Simulation summary

Calculations on TaFeIr2 in #123 with r²SCAN + SOC yield a Fe orbital magnetic moment (spin quantization axis along a) of 0.059 Bohr magnetons.
Calculations on CaLaNi10 in #47 with r²SCAN + SOC yield a La orbital magnetic moment (spin quantization axis along a) of -0.008 Bohr magnetons and a La orbital moment for magnetization along the b axis of -0.008 Bohr magnetons.
Measurements on Si (Fd-3m) find a defect level above the valence band of 1.056 eV (for P, donor) and a defect level below the conduction band of 46 meV, or 0.046 eV (for P, donor, ground state). With r²SCAN with HSE06 band edges, we obtain for a substitutional phosphorus impurity (P_Si) in open-framework Si (Si24) (site (0, 0.03, 0.09), multiplicity 8, Wyckoff letter f) (remark: further charges may be stable) a (+1/0) donor level above the valence band of 1.00 eV and a (+1/0) donor level below the conduction band of 0.03 eV.
With r²SCAN+rVV10, we obtain for BiSb in #160 an energy above the convex hull of 0.0 meV/atom and a DFT+SOC formation energy of 0.023 eV per atom.